First-principles data

Mg6CoMnO8 (P4/mmm) by r²SCAN+U -> u_rms of Mg along c at 298 K 0.066 angstrom, Mg RMS displacement ⊥ c at 298 K 0.067 angstrom, u_rms of Co along c at 298 K 0.058 angstrom, Co RMS displacement ⊥ c at 298 K 0.061 angstrom, u_rms of Mn along c at 298 K 0.064 angstrom, Mn RMS displacement ⊥ c at 298 K 0.061 angstrom
Ga2TiO5 (C2/c) by r2SCAN -> O rms displacement from equilibrium along a, ⟨u_a²⟩^(1/2), at 298 K 0.079 angstrom, root mean square displacement (RMSD) of O along the crystallographic b axis at 298 K 0.073 angstrom, u_rms of O along c at 298 K 0.074 angstrom
InSbS4 (Imma, No. 74) by r2SCAN -> In rms displacement from equilibrium along a, ⟨u_a²⟩^(1/2), at 298 K 0.112 angstrom, root mean square displacement (RMSD) of In along the crystallographic b axis at 298 K 0.104 angstrom, u_rms of In along c at 298 K 0.109 angstrom, Sb rms displacement from equilibrium along a, ⟨u_a²⟩^(1/2), at 298 K 0.084 angstrom, root mean square displacement (RMSD) of Sb along the crystallographic b axis at 298 K 0.105 angstrom, u_rms of Sb along c at 298 K 0.095 angstrom
silver bismuth fluoride (Ag6BiF12) (P-1, No. 2) by r2SCAN -> F rms displacement from equilibrium along a, ⟨u_a²⟩^(1/2), at 298 K 0.178 angstrom, root mean square displacement (RMSD) of F along the crystallographic b axis at 298 K 0.171 angstrom, u_rms of F along c at 298 K 0.196 angstrom
praseodymium phosphide (PrP5) (P21/m, No. 11) by r2SCAN -> Pr rms displacement from equilibrium along a, ⟨u_a²⟩^(1/2), at 298 K 0.096 angstrom, root mean square displacement (RMSD) of Pr along the crystallographic b axis at 298 K 0.080 angstrom, u_rms of Pr along c at 298 K 0.078 angstrom, P rms displacement from equilibrium along a, ⟨u_a²⟩^(1/2), at 298 K 0.096 angstrom, root mean square displacement (RMSD) of P along the crystallographic b axis at 298 K 0.087 angstrom, u_rms of P along c at 298 K 0.089 angstrom
BaIBr (Pnma, No. 62) by r²SCAN+rVV10 -> Ba rms displacement from equilibrium along a, ⟨u_a²⟩^(1/2), at 298 K 0.123 angstrom, root mean square displacement (RMSD) of Ba along the crystallographic b axis at 298 K 0.120 angstrom, u_rms of Ba along c at 298 K 0.125 angstrom, I rms displacement from equilibrium along a, ⟨u_a²⟩^(1/2), at 298 K 0.129 angstrom, root mean square displacement (RMSD) of I along the crystallographic b axis at 298 K 0.132 angstrom, u_rms of I along c at 298 K 0.131 angstrom
double perovskite TaCrCa2O6 by r²SCAN+U -> Ca rms displacement from equilibrium along a, ⟨u_a²⟩^(1/2), at 298 K 0.079 angstrom, root mean square displacement (RMSD) of Ca along the crystallographic b axis at 298 K 0.079 angstrom, u_rms of Ca along c at 298 K 0.081 angstrom, Cr rms displacement from equilibrium along a, ⟨u_a²⟩^(1/2), at 298 K 0.053 angstrom, root mean square displacement (RMSD) of Cr along the crystallographic b axis at 298 K 0.052 angstrom, u_rms of Cr along c at 298 K 0.052 angstrom
calcium copper zinc phosphide (Ca3Cu2Zn2P4) (P-3m1, No. 164) by r2SCAN -> u_rms of P along c at 298 K 0.091 angstrom, P RMS displacement ⊥ c at 298 K 0.075 angstrom
K2CdC2O6 (R-3m, No. 166) by r2SCAN -> u_rms of K along c at 298 K 0.157 angstrom, K RMS displacement ⊥ c at 298 K 0.115 angstrom, u_rms of Cd along c at 298 K 0.117 angstrom, Cd RMS displacement ⊥ c at 298 K 0.096 angstrom, u_rms of C along c at 298 K 0.110 angstrom, C RMS displacement ⊥ c at 298 K 0.099 angstrom
potassium calcium uranium oxide (K3Ca2UO6) (C2/m, No. 12) by r²SCAN+U -> K rms displacement from equilibrium along a, ⟨u_a²⟩^(1/2), at 298 K 0.119 angstrom, root mean square displacement (RMSD) of K along the crystallographic b axis at 298 K 0.114 angstrom, u_rms of K along c at 298 K 0.104 angstrom, Ca rms displacement from equilibrium along a, ⟨u_a²⟩^(1/2), at 298 K 0.073 angstrom, root mean square displacement (RMSD) of Ca along the crystallographic b axis at 298 K 0.072 angstrom, u_rms of Ca along c at 298 K 0.088 angstrom
manganese gallium tungsten oxide (MnGa2WO8) (Cmmm, No. 65) by r²SCAN+U -> Mn rms displacement from equilibrium along a, ⟨u_a²⟩^(1/2), at 298 K 0.050 angstrom, root mean square displacement (RMSD) of Mn along the crystallographic b axis at 298 K 0.066 angstrom, u_rms of Mn along c at 298 K 0.052 angstrom, Ga rms displacement from equilibrium along a, ⟨u_a²⟩^(1/2), at 298 K 0.059 angstrom, root mean square displacement (RMSD) of Ga along the crystallographic b axis at 298 K 0.097 angstrom, u_rms of Ga along c at 298 K 0.051 angstrom
Ba2Lu2O5 (Ima2) by r2SCAN -> Ba rms displacement from equilibrium along a, ⟨u_a²⟩^(1/2), at 298 K 0.081 angstrom, root mean square displacement (RMSD) of Ba along the crystallographic b axis at 298 K 0.088 angstrom, u_rms of Ba along c at 298 K 0.098 angstrom, Lu rms displacement from equilibrium along a, ⟨u_a²⟩^(1/2), at 298 K 0.076 angstrom, root mean square displacement (RMSD) of Lu along the crystallographic b axis at 298 K 0.070 angstrom, u_rms of Lu along c at 298 K 0.072 angstrom
TbNiGa2 (Cmcm) by r2SCAN -> Ga rms displacement from equilibrium along a, ⟨u_a²⟩^(1/2), at 298 K 0.083 angstrom, root mean square displacement (RMSD) of Ga along the crystallographic b axis at 298 K 0.100 angstrom, u_rms of Ga along c at 298 K 0.074 angstrom
barium nickel oxide (BaNiO2) (Cmcm, No. 63) by r²SCAN+U -> O rms displacement from equilibrium along a, ⟨u_a²⟩^(1/2), at 298 K 0.086 angstrom, root mean square displacement (RMSD) of O along the crystallographic b axis at 298 K 0.092 angstrom, u_rms of O along c at 298 K 0.106 angstrom
Zr6C3N2 (C2/m, No. 12) by r2SCAN -> Zr rms displacement from equilibrium along a, ⟨u_a²⟩^(1/2), at 298 K 0.052 angstrom, root mean square displacement (RMSD) of Zr along the crystallographic b axis at 298 K 0.052 angstrom, u_rms of Zr along c at 298 K 0.051 angstrom, C rms displacement from equilibrium along a, ⟨u_a²⟩^(1/2), at 298 K 0.061 angstrom, root mean square displacement (RMSD) of C along the crystallographic b axis at 298 K 0.061 angstrom, u_rms of C along c at 298 K 0.063 angstrom
Ba3Ho2Cu2PtO10 (C2/m) by r2SCAN -> Ba rms displacement from equilibrium along a, ⟨u_a²⟩^(1/2), at 298 K 0.074 angstrom, root mean square displacement (RMSD) of Ba along the crystallographic b axis at 298 K 0.080 angstrom, u_rms of Ba along c at 298 K 0.099 angstrom, Ho rms displacement from equilibrium along a, ⟨u_a²⟩^(1/2), at 298 K 0.065 angstrom, root mean square displacement (RMSD) of Ho along the crystallographic b axis at 298 K 0.064 angstrom, u_rms of Ho along c at 298 K 0.064 angstrom